First-principles data

| Crystal | Case | Theory | Remark | Result |
|---|---|---|---|---|
| β-Si3N4(0001) with mixed OH/NH termination (6.0 and 6.0 groups per nm², respectively) | reaction O-H* + HfCp(OMe)3 → O-Hf(C5H5)(OMe)2* + MeOH (HfCp(OMe)3 = (cyclopentadienyl)trimethoxohafnium), 1.50 nm² cell | r²SCAN+rVV10 | the slab has a lower form | qB(reacting H, TS) from Bader charge analysis 0.63 e; qB(reacting Hf, TS) from Bader charge analysis 2.55 e |
| aminated m-HfO2(001) with 3.8 bridging NH2/nm² and 3.8 bridging OH/nm² | reaction N-H* + SiMe3(NMe2) → N-SiMe3* + HNMe2 (SiMe3(NMe2) = (dimethylamino)trimethylsilane), 1.06 nm² cell | r²SCAN+rVV10 | the slab has a lower form | qB(reacting H, TS) from Bader charge analysis 0.50 e; qB(reacting Si, TS) from Bader charge analysis 2.94 e |